r2SCAN ΔSCF on r2SCAN+rVV10 geometries run on β-Si₃N₄(0001) termination carrying 6.0 NH₂ + 6.0 NH per nm², Sb atom (in C4H10O2Sb; bonded to 2 O, and to N of the surface) of the adsorbed product of the step N-H* + Sb(OEt)3 → N-Sb(OEt)2* + EtOH, adsorbate coverage of 0.67 per nm² (remark: its lab check passed, but had no case like this; its calibration, in a metal, may not carry over; the product may have lower forms; less sure, as electrons probably drifted into a level that the hole pulls down) finished: Sb 3d5/2 core ionization energy (relative to the vacuum level of the surface with no adsorbate, calibrated using one experimental peak) = 534.04 eV
optB88-vdW//rev-vdW-DF2 run on the reaction CH3CHCH2* → CH3CCH2* + H* on Al/Cu-terminated η2-CuAl(001) (axes b < c < a) (remark: not checked against measurements) finished: reaction energy at infinite separation of the adsorbed species = 0.68 eV
r2SCAN ΔSCF run on monoclinic HfO₂, aluminum–strontium defect pair (Al_Hf–Sr_Hf), charge -3, atom: Sr with 7 O at 2.29 to 2.56 Å, part of the defect (remark: such values missed their lab check, which had only other elements) finished: Sr 3d BE shift referenced to the strontium-on-hafnium defect with charge -2 = 0.15 eV, initial-state Sr 3d binding-energy shift with respect to the Sr_Hf defect with charge -2 = 0.13 eV, final-state contribution to the Sr 3d core-level shift relative to Sr on the Hf site in charge state -2 = 0.02 eV
harmonic transition-state theory on rev-vdW-DF2 run on H₂* → 2 H* on CO-precovered Mo(110) (12.5 CO/nm²), surface cell area 1.12 nm² (remark: this method missed its lab check on clean surfaces' barriers; getting through the layer probably has a higher barrier) finished: log10 of the reverse rate constant in s⁻¹ at 300 °C, per site at unit coverages = -1.5
rev-vdW-DF2 run on elementary step SiH₃CH₃* → SiH₂CH₃* + H* on the Si termination of C54-TiSi₂(111) at 8.8 nm⁻² Si precoverage, surface cell area 1.36 nm² (remark: this method missed its lab check on clean surfaces' barriers) finished: E_a from the adsorbed reactant = 0.90 eV, transition-state energy relative to the separately adsorbed products = 1.50 eV, transition-state level on the energy profile, with the gas-phase reactant as zero = 0.59 eV
scalar-relativistic r2SCAN run on isolated La⁰–Pb⁰ atom pair, sign convention: + for a positive Pb end, state: lowest found finished: μ at 2.6 Å separation = -5.35 D
LAK on r2SCAN geometries run on amorphous indium gallium zinc oxide with an atomic ratio of In:Ga:Zn = 2:3:1, Ga atom (bonded to 5 O at 1.85 to 1.98 Å), pristine, quenched model 5 (remark: such values missed their lab check; a learned potential made the glass; the sign means little, as η is near 1) finished: ⁷¹Ga C_Q = 12.7 MHz
r2SCAN+rVV10 run on (2×1) Si(100) with Cl on every dimer atom, one each, etch step Cl(g) → Cl (on its neighbour Si), with the surface's Si-Si parted (the first reaction of Cl• near the Si-Si dimer bond of (*O)(*Si)(*SiCl)SiCl; O inserted in one of its back bonds), 1.18 nm² surface cell finished: bond length of the newly formed Si–Cl bond in the product state = 2.10 Å